Computed values

| crystal | symmetry | functional | remark | ΔH$_{f}$ [eV atom⁻¹] |
|---|---|---|---|---|
| Hf$_{3}$As$_{4}$ | No. 220 | PET-OMAD-S (machine-learned potential) | - | -0.9 |
| ZnHOF | No. 31 | SevenNet-0 (machine-learned potential) | - | -1.6 |
| Ga2AlInAsSb3 | Pm | PET-MAD-S 1.6 (machine-learned potential) | - | -0.3 |
| Mg$_{3}$Lu | No. 225 | r²SCAN | - | 0.0 |
| MoRuNi$_{2}$ | No. 119 | PBEsol | - | 0.0 |
| LiCuH | P4/mmm | r²SCAN | - | 0.1 |
| Pb$_{2}$Hg$_{4}$Se$_{3}$S$_{3}$ | No. 1 | LDA | - | -0.2 |
| NiCu$_{2}$Sn$_{2}$ | No. 187 | MS2 | doubtful: it includes the strain energy of another functional's geometry | -0.2 |